- gaseous In(allyl), name: (allyl)indium: ωB97X-D3(BJ) (remark: a structure keeps a stray imaginary mode) E_ZPE 1.859 eV